First-principles data

formula	symmetry	theory	result
Pb1 Se3 Sr2	P4/mmm	r²SCAN+rVV10	net magnetic moment μ 0.0 μB/atom
La2O2Te	I4/mmm	DFT-r2SCAN	ε_∞ 6.17; wavenumber of the lowest optical phonon at the Γ point 72 cm⁻¹; wavenumber of the highest vibrational mode at the Brillouin zone center with TO–LO splitting 522 cm⁻¹